Relaxed structures from a DFT study of Al(CH3)3 adsorbed on Ru(10-15) precovered with 1.8 acac per nm²

They can include metastable forms and reference structures, such as a clean host or a free molecule. Learned potentials proposed many of the starting structures, and made any amorphous part.

A slab (AlC18H30O6Ru100), relaxed in rev-vdW-DF2 with the first 50 atoms held:
155
Lattice="14.2115 0 0 -6.4626 11.9131 0 0 0 27.5" pbc="T T F"
Ru 7.378 0.919 6
Ru 6.086 3.301 6
Ru 4.793 5.684 6
Ru 3.501 8.067 6
Ru 2.208 10.449 6
Ru 0.273 0.148 6.134
Ru -1.02 2.53 6.134
Ru -2.312 4.913 6.134
Ru -3.605 7.296 6.134
Ru -4.897 9.678 6.134
Ru 4.793 1.058 6.803
Ru 3.501 3.441 6.803
Ru 2.208 5.824 6.803
Ru 0.916 8.206 6.803
Ru -0.377 10.589 6.803
Ru 11.899 0.287 6.937
Ru 10.607 2.67 6.937
Ru 9.314 5.053 6.937
Ru 8.022 7.435 6.937
Ru 6.729 9.818 6.937
Ru 2.208 1.198 7.607
Ru 0.916 3.581 7.607
Ru -0.377 5.963 7.607
Ru -1.669 8.346 7.607
Ru -2.962 10.729 7.607
Ru 9.314 0.427 7.741
Ru 8.022 2.81 7.741
Ru 6.729 5.192 7.741
Ru 5.437 7.575 7.741
Ru 4.144 9.957 7.741
Ru -0.377 1.338 8.41
Ru -1.669 3.72 8.41
Ru -2.962 6.103 8.41
Ru -4.254 8.485 8.41
Ru -5.547 10.868 8.41
Ru 6.729 0.567 8.544
Ru 5.437 2.949 8.544
Ru 4.144 5.332 8.544
Ru 2.852 7.714 8.544
Ru 1.559 10.097 8.544
Ru 11.25 1.477 9.214
Ru 9.957 3.86 9.214
Ru 8.665 6.242 9.214
Ru 7.372 8.625 9.214
Ru 6.08 11.008 9.214
Ru 4.144 0.706 9.348
Ru 2.852 3.089 9.348
Ru 1.559 5.471 9.348
Ru 0.267 7.854 9.348
Ru -1.026 10.237 9.348
Ru 8.653 1.608 10.016
Ru 7.376 4.003 10.041
Ru 6.083 6.391 10.02
Ru 4.793 8.771 10.018
Ru 3.502 11.149 10.018
Ru 1.575 0.852 10.123
Ru 0.277 3.231 10.12
Ru -1.027 5.607 10.128
Ru -2.313 7.992 10.127
Ru -3.591 10.376 10.12
Ru 6.086 1.759 10.798
Ru 4.792 4.145 10.793
Ru 3.502 6.527 10.763
Ru 2.197 8.908 10.78
Ru 0.915 11.285 10.785
Ru 13.179 0.991 10.943
Ru 8.026 10.512 10.932
Ru 11.879 3.367 10.967
Ru 10.588 5.737 10.979
Ru 9.311 8.122 10.969
Ru 3.503 1.906 11.646
Ru 2.176 4.27 11.64
Ru 0.867 6.658 11.599
Ru -0.388 9.03 11.645
Ru -1.673 11.423 11.644
Ru 10.579 1.114 11.714
Ru 9.32 3.465 11.697
Ru 7.99 5.921 11.703
Ru 6.706 8.278 11.722
Ru 5.411 10.644 11.719
Ru 0.894 2.056 12.324
Ru -0.418 4.38 12.345
Ru -2.994 9.167 12.341
Ru -4.219 11.544 12.316
Ru -1.735 6.772 12.365
Ru 7.953 1.224 12.477
Ru 5.392 6.046 12.452
Ru 4.095 8.393 12.459
Ru 2.787 10.78 12.472
Ru 6.689 3.625 12.578
Ru 8.724 9.401 13.141
Ru 7.462 11.768 13.105
Ru 12.635 2.139 13.154
Ru 11.322 4.576 13.185
Ru 2.841 6.174 13.249
Ru 10 6.989 13.18
Ru 5.415 1.382 13.304
Ru 4.106 3.86 13.278
Ru 1.595 8.545 13.289
Ru 0.298 10.918 13.275
Al 8.847 4.785 13.933
H 6.464 3.416 14.667
H 4.661 10.882 14.813
C 12.905 0.153 15.027
O 12.329 1.384 14.977
C 7.413 3.896 15.025
C 9.058 6.78 15.131
C 0.127 0.148 15.25
H 10.553 2.841 15.23
C 10.685 3.926 15.154
O 4.196 4.47 15.186
C 3.756 5.758 15.245
H 5.692 6.718 15.172
H 8.109 7.324 15.186
H -0.484 7.847 15.248
O 8.399 9.687 15.157
O 0.23 11.155 15.248
O 4.886 1.367 15.286
H -0.333 6.064 15.348
O 2.061 8.363 15.308
C -5.453 10.939 15.315
C 2.331 5.929 15.371
C 1.56 7.141 15.352
H -3.36 10.414 15.411
H 2.796 0.262 15.489
H 0.587 1.118 15.462
H 11.702 4.185 15.516
H 1.751 5.007 15.483
H 9.864 7.418 15.545
H 6.073 9.984 15.45
C 5.544 10.945 15.468
H 7.919 3.082 15.569
H 9.301 0.128 15.674
H 7.025 4.651 15.727
C 0.09 7.019 15.69
H 4.36 7.774 15.743
H 8.995 5.938 15.844
C 4.762 6.753 15.765
C -4.043 11.188 15.787
H 10.014 4.412 15.883
C 0.802 11.82 16.194
H 2.453 10.468 16.401
C 5.329 1.429 16.492
H 5.201 11.151 16.499
C 2.246 11.546 16.467
H 5.016 6.488 16.809
H -0.016 7.083 16.788
C 6.537 0.85 16.928
H -4.046 11.138 16.891
H 4.384 3.252 17.071
H 9.029 0.039 17.435
H 3.474 1.794 17.479
C 4.488 2.224 17.45
H 6.94 1.182 17.885
H 4.905 2.223 18.464

A slab (AlC18H30O6Ru100), relaxed in rev-vdW-DF2 with the first 50 atoms held:
155
Lattice="14.2115 0 0 -6.4626 11.9131 0 0 0 27.5" pbc="T T F"
Ru 7.378 0.919 6
Ru 6.086 3.301 6
Ru 4.793 5.684 6
Ru 3.501 8.067 6
Ru 2.208 10.449 6
Ru 0.273 0.148 6.134
Ru -1.02 2.53 6.134
Ru -2.312 4.913 6.134
Ru -3.605 7.296 6.134
Ru -4.897 9.678 6.134
Ru 4.793 1.058 6.803
Ru 3.501 3.441 6.803
Ru 2.208 5.824 6.803
Ru 0.916 8.206 6.803
Ru -0.377 10.589 6.803
Ru 11.899 0.287 6.937
Ru 10.607 2.67 6.937
Ru 9.314 5.053 6.937
Ru 8.022 7.435 6.937
Ru 6.729 9.818 6.937
Ru 2.208 1.198 7.607
Ru 0.916 3.581 7.607
Ru -0.377 5.963 7.607
Ru -1.669 8.346 7.607
Ru -2.962 10.729 7.607
Ru 9.314 0.427 7.741
Ru 8.022 2.81 7.741
Ru 6.729 5.192 7.741
Ru 5.437 7.575 7.741
Ru 4.144 9.957 7.741
Ru -0.377 1.338 8.41
Ru -1.669 3.72 8.41
Ru -2.962 6.103 8.41
Ru -4.254 8.485 8.41
Ru -5.547 10.868 8.41
Ru 6.729 0.567 8.544
Ru 5.437 2.949 8.544
Ru 4.144 5.332 8.544
Ru 2.852 7.714 8.544
Ru 1.559 10.097 8.544
Ru 11.25 1.477 9.214
Ru 9.957 3.86 9.214
Ru 8.665 6.242 9.214
Ru 7.372 8.625 9.214
Ru 6.08 11.008 9.214
Ru 4.144 0.706 9.348
Ru 2.852 3.089 9.348
Ru 1.559 5.471 9.348
Ru 0.267 7.854 9.348
Ru -1.026 10.237 9.348
Ru 8.653 1.609 10.016
Ru 7.376 4.003 10.041
Ru 6.083 6.391 10.02
Ru 4.793 8.771 10.018
Ru 3.502 11.149 10.018
Ru 1.575 0.852 10.123
Ru 0.276 3.231 10.12
Ru -1.027 5.607 10.128
Ru -2.313 7.992 10.128
Ru -3.591 10.376 10.12
Ru 6.086 1.759 10.797
Ru 4.791 4.146 10.793
Ru 3.502 6.527 10.762
Ru 2.197 8.908 10.78
Ru 0.914 11.285 10.785
Ru 13.179 0.991 10.943
Ru 8.026 10.512 10.932
Ru 11.879 3.367 10.967
Ru 10.588 5.737 10.979
Ru 9.31 8.122 10.969
Ru 3.503 1.907 11.646
Ru 2.176 4.27 11.64
Ru 0.867 6.658 11.599
Ru -0.389 9.03 11.645
Ru -1.673 11.423 11.644
Ru 10.579 1.114 11.714
Ru 9.319 3.465 11.697
Ru 7.989 5.921 11.703
Ru 6.706 8.278 11.722
Ru 5.411 10.645 11.719
Ru 0.894 2.055 12.324
Ru -0.418 4.38 12.346
Ru -2.995 9.167 12.341
Ru -4.22 11.544 12.316
Ru -1.736 6.772 12.365
Ru 7.953 1.225 12.477
Ru 5.392 6.046 12.452
Ru 4.095 8.394 12.459
Ru 2.787 10.782 12.471
Ru 6.688 3.625 12.578
Ru 8.723 9.401 13.142
Ru 7.46 11.767 13.105
Ru 12.635 2.14 13.154
Ru 11.321 4.575 13.185
Ru 2.84 6.175 13.247
Ru 9.999 6.989 13.18
Ru 5.414 1.382 13.304
Ru 4.105 3.861 13.278
Ru 1.595 8.546 13.289
Ru 0.298 10.919 13.276
Al 8.846 4.783 13.933
H 6.459 3.415 14.667
H 4.646 10.894 14.81
C 12.899 0.154 15.026
O 12.327 1.387 14.977
C 7.41 3.894 15.023
C 9.057 6.776 15.132
H 10.553 2.838 15.228
C 10.682 3.924 15.153
O 4.192 4.473 15.187
C 3.758 5.762 15.244
H 5.697 6.715 15.162
H 8.107 7.319 15.186
O 8.381 9.679 15.155
O 0.225 11.161 15.248
C 0.12 0.142 15.251
O 4.869 1.363 15.281
H -0.332 6.095 15.347
H -0.469 7.88 15.257
O 2.077 8.377 15.306
C -5.465 10.929 15.316
C 2.334 5.941 15.371
C 1.569 7.158 15.351
H 6.054 9.985 15.442
H -3.379 10.386 15.43
H 2.794 0.237 15.483
H 0.583 1.109 15.466
H 11.696 4.186 15.517
H 1.749 5.022 15.486
H 9.863 7.415 15.544
C 5.531 10.949 15.464
H 7.915 3.08 15.568
H 9.288 0.154 15.686
H 7.023 4.651 15.726
C 0.099 7.045 15.693
H 4.372 7.777 15.736
H 8.995 5.935 15.844
C 4.77 6.755 15.758
C -4.056 11.171 15.792
H 10.007 4.406 15.882
C 0.789 11.829 16.197
H 2.449 10.489 16.406
C 5.306 1.426 16.489
H 5.191 11.153 16.496
C 2.234 11.565 16.474
H 5.027 6.491 16.802
H -0.004 7.103 16.792
C 6.514 0.853 16.93
H -4.065 11.137 16.897
H 4.386 3.257 17.081
H 9.01 0.057 17.446
H 3.434 1.814 17.438
C 4.458 2.22 17.443
H 6.91 1.185 17.89
H 4.852 2.192 18.466

A slab (AlC18H30O6Ru100), relaxed in rev-vdW-DF2 with the first 50 atoms held:
155
Lattice="14.2115 0 0 -6.4626 11.9131 0 0 0 27.5" pbc="T T F"
Ru 7.378 0.919 6
Ru 6.086 3.301 6
Ru 4.793 5.684 6
Ru 3.501 8.067 6
Ru 2.208 10.449 6
Ru 0.273 0.148 6.134
Ru -1.02 2.53 6.134
Ru -2.312 4.913 6.134
Ru -3.605 7.296 6.134
Ru -4.897 9.678 6.134
Ru 4.793 1.058 6.803
Ru 3.501 3.441 6.803
Ru 2.208 5.824 6.803
Ru 0.916 8.206 6.803
Ru -0.377 10.589 6.803
Ru 11.899 0.287 6.937
Ru 10.607 2.67 6.937
Ru 9.314 5.053 6.937
Ru 8.022 7.435 6.937
Ru 6.729 9.818 6.937
Ru 2.208 1.198 7.607
Ru 0.916 3.581 7.607
Ru -0.377 5.963 7.607
Ru -1.669 8.346 7.607
Ru -2.962 10.729 7.607
Ru 9.314 0.427 7.741
Ru 8.022 2.81 7.741
Ru 6.729 5.192 7.741
Ru 5.437 7.575 7.741
Ru 4.144 9.957 7.741
Ru -0.377 1.338 8.41
Ru -1.669 3.72 8.41
Ru -2.962 6.103 8.41
Ru -4.254 8.485 8.41
Ru -5.547 10.868 8.41
Ru 6.729 0.567 8.544
Ru 5.437 2.949 8.544
Ru 4.144 5.332 8.544
Ru 2.852 7.714 8.544
Ru 1.559 10.097 8.544
Ru 11.25 1.477 9.214
Ru 9.957 3.86 9.214
Ru 8.665 6.242 9.214
Ru 7.372 8.625 9.214
Ru 6.08 11.008 9.214
Ru 4.144 0.706 9.348
Ru 2.852 3.089 9.348
Ru 1.559 5.471 9.348
Ru 0.267 7.854 9.348
Ru -1.026 10.237 9.348
Ru 8.67 1.614 10.024
Ru 7.372 4.002 10.043
Ru 6.072 6.387 10.016
Ru 4.789 8.767 10.014
Ru 3.499 11.152 10.019
Ru 1.571 0.847 10.128
Ru 0.271 3.233 10.112
Ru -1.019 5.621 10.125
Ru -2.317 7.987 10.122
Ru -3.602 10.379 10.122
Ru 6.077 1.751 10.817
Ru 4.781 4.145 10.823
Ru 3.497 6.541 10.78
Ru 2.201 8.908 10.78
Ru 0.907 11.285 10.775
Ru 13.175 0.994 10.926
Ru 8.013 10.504 10.927
Ru 11.887 3.369 10.973
Ru 10.589 5.74 10.974
Ru 9.3 8.131 10.975
Ru 3.494 1.894 11.614
Ru 2.184 4.257 11.614
Ru -0.407 9.01 11.614
Ru -1.711 11.428 11.637
Ru 10.606 1.124 11.71
Ru 9.315 3.469 11.704
Ru 7.982 5.916 11.704
Ru 0.905 6.675 11.666
Ru 6.713 8.281 11.721
Ru 5.403 10.643 11.711
Ru 0.886 2.039 12.312
Ru -0.397 4.416 12.331
Ru -2.972 9.168 12.324
Ru -4.273 11.555 12.32
Ru -1.734 6.77 12.361
Ru 7.989 1.223 12.464
Ru 5.384 6.044 12.465
Ru 4.064 8.378 12.486
Ru 2.789 10.761 12.469
Ru 6.687 3.637 12.578
Ru 7.345 11.701 13.106
Ru 12.692 2.209 13.158
Ru 11.318 4.575 13.183
Ru 2.871 6.207 13.233
Ru 10.005 6.993 13.168
Ru 8.729 9.418 13.162
Ru 0.276 10.934 13.246
Ru 4.061 3.857 13.338
Ru 1.624 8.585 13.317
Ru 5.487 1.316 13.368
Al 8.841 4.773 13.931
O 3.887 2.277 14.67
H 6.356 3.563 14.672
H 10.684 0.641 14.842
O 3.047 4.932 14.928
H 4.841 10.904 14.946
C 7.305 4.045 15.026
H 6.042 8.967 15.014
C 12.794 0.598 15.104
C 9.048 6.789 15.103
H 8.024 7.178 15.1
H -1.39 7.331 15.102
O 6.157 0.923 15.238
O 12.827 1.937 15.152
H 10.562 2.846 15.231
C 10.619 3.936 15.151
H 0.306 5.275 15.237
O -5.245 9.869 15.153
C 7.733 10.359 15.242
C 7.58 11.801 15.236
C 11.428 0.006 15.342
O 0.957 8.574 15.262
C -0.545 10.469 15.272
H -1.611 10.694 15.344
C 0.343 11.638 15.262
H 0.722 0.492 15.425
C -0.222 9.101 15.433
H 11.604 4.264 15.54
H 9.723 7.578 15.483
H 6.941 4.907 15.608
H -3.497 11.89 15.597
H 8.717 0.579 15.691
C 3.136 2.106 15.712
H 7.719 3.268 15.689
C 2.158 4.405 15.731
C -1.302 8.145 15.848
C 6.68 9.413 15.796
H 9.895 4.359 15.87
H 9.107 5.988 15.859
H 2.186 10.716 15.939
H -2.278 8.637 15.954
C 1.631 11.658 16.041
C 1.008 5.275 16.098
C 2.255 3.088 16.187
H 1.324 6.32 16.237
C 3.193 0.754 16.349
H 7.212 8.599 16.305
H 11.212 0.001 16.427
H 6.033 9.913 16.527
H 4.217 0.571 16.706
H -1.017 7.682 16.807
H 1.545 2.781 16.954
H 0.473 4.899 16.98
H 1.405 11.827 17.11
H 2.485 0.669 17.182

A slab (AlC18H30O6Ru100), relaxed in rev-vdW-DF2 with the first 50 atoms held:
155
Lattice="14.2115 0 0 -6.4626 11.9131 0 0 0 27.5" pbc="T T F"
Ru 7.378 0.919 6
Ru 6.086 3.301 6
Ru 4.793 5.684 6
Ru 3.501 8.067 6
Ru 2.208 10.449 6
Ru 0.273 0.148 6.134
Ru -1.02 2.53 6.134
Ru -2.312 4.913 6.134
Ru -3.605 7.296 6.134
Ru -4.897 9.678 6.134
Ru 4.793 1.058 6.803
Ru 3.501 3.441 6.803
Ru 2.208 5.824 6.803
Ru 0.916 8.206 6.803
Ru -0.377 10.589 6.803
Ru 11.899 0.287 6.937
Ru 10.607 2.67 6.937
Ru 9.314 5.053 6.937
Ru 8.022 7.435 6.937
Ru 6.729 9.818 6.937
Ru 2.208 1.198 7.607
Ru 0.916 3.581 7.607
Ru -0.377 5.963 7.607
Ru -1.669 8.346 7.607
Ru -2.962 10.729 7.607
Ru 9.314 0.427 7.741
Ru 8.022 2.81 7.741
Ru 6.729 5.192 7.741
Ru 5.437 7.575 7.741
Ru 4.144 9.957 7.741
Ru -0.377 1.338 8.41
Ru -1.669 3.72 8.41
Ru -2.962 6.103 8.41
Ru -4.254 8.485 8.41
Ru -5.547 10.868 8.41
Ru 6.729 0.567 8.544
Ru 5.437 2.949 8.544
Ru 4.144 5.332 8.544
Ru 2.852 7.714 8.544
Ru 1.559 10.097 8.544
Ru 11.25 1.477 9.214
Ru 9.957 3.86 9.214
Ru 8.665 6.242 9.214
Ru 7.372 8.625 9.214
Ru 6.08 11.008 9.214
Ru 4.144 0.706 9.348
Ru 2.852 3.089 9.348
Ru 1.559 5.471 9.348
Ru 0.267 7.854 9.348
Ru -1.026 10.237 9.348
Ru 8.67 1.62 10.023
Ru 7.387 4.007 10.023
Ru 6.082 6.388 10.02
Ru 4.801 8.776 10.014
Ru 3.5 11.147 10.006
Ru 1.572 0.858 10.128
Ru 0.282 3.24 10.13
Ru -1.014 5.619 10.124
Ru -2.302 8 10.115
Ru -3.603 10.377 10.118
Ru 6.068 1.76 10.78
Ru 4.783 4.14 10.776
Ru 3.497 6.522 10.791
Ru 2.205 8.914 10.795
Ru 0.907 11.281 10.786
Ru 13.179 0.978 10.948
Ru 11.89 3.365 10.943
Ru 9.305 8.126 10.945
Ru 10.586 5.751 10.953
Ru 8.005 10.507 10.957
Ru 3.487 1.896 11.633
Ru -1.693 11.398 11.606
Ru 10.568 1.1 11.725
Ru 9.286 3.491 11.729
Ru 2.206 4.27 11.662
Ru 7.991 5.878 11.722
Ru 0.888 6.648 11.656
Ru 6.713 8.263 11.711
Ru -0.391 9.059 11.675
Ru 5.428 10.647 11.734
Ru -0.429 4.448 12.324
Ru -1.691 6.798 12.326
Ru -2.983 9.162 12.323
Ru -4.27 11.506 12.309
Ru 0.886 1.994 12.362
Ru 7.941 1.235 12.473
Ru 6.699 3.641 12.458
Ru 5.368 5.984 12.486
Ru 4.1 8.394 12.467
Ru 2.777 10.778 12.482
Ru 12.556 2.235 13.148
Ru 11.296 4.598 13.112
Ru 10.021 6.97 13.139
Ru 8.722 9.328 13.107
Ru 2.896 6.237 13.228
Ru 1.628 8.56 13.232
Ru 7.452 11.757 13.151
Ru 5.429 1.435 13.274
Ru 4.167 3.826 13.32
Ru 0.34 10.966 13.339
O 0.669 1.344 14.433
O 10.295 5.535 14.783
O 8.902 7.993 14.779
C -0.314 2.2 14.883
H 0.982 3.928 14.879
O 6.399 11.273 14.868
H 6.14 7.787 15.05
H -2.467 9.595 14.977
C 4.42 0.948 15.228
H 3.332 1.078 15.225
O 4.403 3.327 15.204
H 3.733 11.499 15.151
C 12.175 0.347 15.338
C 12.611 1.702 15.328
C 5.178 2.196 15.264
O -0.358 11.111 15.254
C -1.596 11.522 15.354
C 0.241 3.443 15.535
H 9.566 3.144 15.572
C 8.126 7.391 15.621
H -3.634 10.813 15.611
H 7.005 3.221 15.68
C -2.598 10.453 15.664
H -0.553 4.165 15.77
C 9.487 5.258 15.751
H 12.011 2.402 15.911
C 6.808 8.016 15.908
C 4.395 11.889 15.949
H 7.067 1.462 16.026
H 6.891 9.112 15.953
C 6.441 2.362 16.069
C 8.494 6.154 16.215
H -2.453 7.359 16.174
H 10.363 0.821 16.444
C 9.648 3.906 16.368
H 0.757 3.159 16.47
H -2.399 10.073 16.68
H 4.544 11.069 16.667
H 10.659 3.833 16.802
H 6.348 7.619 16.822
H 7.775 5.734 16.921
H 6.175 2.566 17.124
H 8.912 3.712 17.155
H -2.103 5.954 17.2
C -2.487 6.988 17.211
H -5.041 9.544 17.269
H -1.758 7.586 17.787
Al 9.936 7.143 18.05
C 9.14 8.953 18.197
H 8.099 8.94 18.557
H -4.487 9.516 18.948
H 9.824 4.825 19.281
C 9.416 5.835 19.442
H 8.324 5.74 19.559
H 9.801 6.175 20.419

A slab (AlC18H30O6Ru100), relaxed in rev-vdW-DF2 with the first 50 atoms held:
155
Lattice="14.2115 0 0 -6.4626 11.9131 0 0 0 30" pbc="T T F"
Ru 7.378 0.919 6
Ru 6.086 3.301 6
Ru 4.793 5.684 6
Ru 3.501 8.067 6
Ru 2.208 10.449 6
Ru 0.273 0.148 6.134
Ru -1.02 2.53 6.134
Ru -2.312 4.913 6.134
Ru -3.605 7.296 6.134
Ru -4.897 9.678 6.134
Ru 4.793 1.058 6.803
Ru 3.501 3.441 6.803
Ru 2.208 5.824 6.803
Ru 0.916 8.206 6.803
Ru -0.377 10.589 6.803
Ru 11.899 0.287 6.937
Ru 10.607 2.67 6.937
Ru 9.314 5.053 6.937
Ru 8.022 7.435 6.937
Ru 6.729 9.818 6.937
Ru 2.208 1.198 7.607
Ru 0.916 3.581 7.607
Ru -0.377 5.963 7.607
Ru -1.669 8.346 7.607
Ru -2.962 10.729 7.607
Ru 9.314 0.427 7.741
Ru 8.022 2.81 7.741
Ru 6.729 5.192 7.741
Ru 5.437 7.575 7.741
Ru 4.144 9.957 7.741
Ru -0.377 1.338 8.411
Ru -1.669 3.72 8.411
Ru -2.962 6.103 8.411
Ru -4.254 8.485 8.411
Ru -5.547 10.868 8.411
Ru 6.729 0.567 8.544
Ru 5.437 2.949 8.544
Ru 4.144 5.332 8.544
Ru 2.852 7.714 8.544
Ru 1.559 10.097 8.544
Ru 11.25 1.477 9.214
Ru 9.957 3.86 9.214
Ru 8.665 6.242 9.214
Ru 7.372 8.625 9.214
Ru 6.08 11.008 9.214
Ru 4.144 0.706 9.348
Ru 2.852 3.089 9.348
Ru 1.559 5.471 9.348
Ru 0.267 7.854 9.348
Ru -1.026 10.237 9.348
Ru 8.671 1.621 10.023
Ru 7.387 4.007 10.025
Ru 6.082 6.387 10.02
Ru 4.801 8.776 10.014
Ru 3.5 11.147 10.006
Ru 1.572 0.859 10.128
Ru 0.282 3.24 10.131
Ru -1.014 5.619 10.124
Ru -2.302 8 10.114
Ru -3.604 10.377 10.116
Ru 6.07 1.761 10.779
Ru 4.783 4.139 10.777
Ru 3.497 6.521 10.791
Ru 2.205 8.914 10.794
Ru 0.908 11.281 10.785
Ru 13.179 0.978 10.947
Ru 11.888 3.366 10.945
Ru 9.304 8.124 10.946
Ru 10.586 5.754 10.956
Ru 8.004 10.508 10.955
Ru 3.486 1.896 11.633
Ru -1.695 11.397 11.606
Ru 10.568 1.1 11.726
Ru 9.288 3.493 11.728
Ru 2.206 4.27 11.661
Ru 7.992 5.878 11.721
Ru 0.889 6.648 11.655
Ru 6.712 8.263 11.71
Ru -0.392 9.059 11.674
Ru 5.428 10.648 11.735
Ru -0.43 4.449 12.325
Ru -1.688 6.8 12.324
Ru -2.982 9.163 12.32
Ru -4.269 11.505 12.308
Ru 0.885 1.994 12.362
Ru 7.942 1.233 12.472
Ru 6.699 3.64 12.46
Ru 5.369 5.983 12.487
Ru 4.1 8.394 12.467
Ru 2.777 10.776 12.482
Ru 12.554 2.235 13.147
Ru 11.296 4.602 13.116
Ru 8.722 9.33 13.105
Ru 2.897 6.237 13.228
Ru 10.026 6.973 13.155
Ru 1.63 8.559 13.231
Ru 7.45 11.755 13.15
Ru 5.431 1.43 13.271
Ru 4.165 3.826 13.323
Ru 0.339 10.965 13.337
O 0.658 1.335 14.438
O 10.319 5.556 14.803
O 8.884 7.98 14.757
C -0.327 2.191 14.883
H 0.97 3.919 14.888
O 6.379 11.265 14.863
H 6.177 8.071 15.017
H -2.503 9.566 15.036
C 4.404 0.923 15.214
H 3.317 1.06 15.208
O 4.393 3.305 15.206
H 3.694 11.582 15.158
C 12.165 0.337 15.346
C 12.595 1.694 15.325
C 5.166 2.171 15.26
O -0.391 11.072 15.251
C -1.621 11.496 15.365
C 0.229 3.431 15.541
H 9.602 3.139 15.614
C 8.086 7.363 15.583
H -3.662 10.798 15.648
H 6.997 3.185 15.695
C 9.454 5.259 15.731
C -2.627 10.436 15.707
H -0.566 4.151 15.776
H 11.995 2.394 15.907
C 6.817 8.063 15.924
H 7.046 1.424 16.034
C 4.39 11.879 15.969
C 6.424 2.329 16.076
C 8.39 6.093 16.099
H 7.004 9.122 16.165
C 9.654 3.929 16.385
H 10.402 0.786 16.541
H 0.745 3.144 16.476
H 4.523 10.994 16.609
H 6.27 7.566 16.735
H -2.422 10.082 16.731
H 10.662 3.894 16.83
H 7.703 5.698 16.848
H 6.151 2.53 17.129
H 8.914 3.733 17.169
H 9.677 6.094 18.96
H 6.343 8.608 19.099
H 8.311 5.295 19.766
C 9.106 6.043 19.904
C 6.53 8.271 20.134
H 5.867 7.408 20.304
Al 8.433 7.834 20.359
H -4.683 10.166 20.411
H 9.805 5.658 20.665
H 6.198 9.09 20.791
H -3.477 8.942 20.874
C -4.535 9.226 20.968
H -4.714 9.473 22.029
